{"formula": "isolated neutral Cu–Ge atom pair", "case": "lowest state found, a positive value means Ge is the positive end of the dipole", "xc": "scalar-relativistic r2SCAN", "electric dipole moment at an internuclear distance of 2 Å [D]": -1.04}